Simulation summary

compound & space group & case & theory & net atomic charge of Ru from Bader analysis, defect charge state +2 [e] & net atomic charge of Ru from Bader analysis, defect charge state +1 [e] & net atomic charge of Ru from Bader analysis, defect charge state 0 [e] & net atomic charge of Ru from Bader analysis, defect charge state -1 [e] & net atomic charge of Ru from Bader analysis, defect charge state -2 [e] \\
\hline
InAl3P4 & P-43m & interstitial Ru, an ordered alloy & r²SCAN & -0.11 & -0.29 & -0.46 & -0.61 & -0.85 \\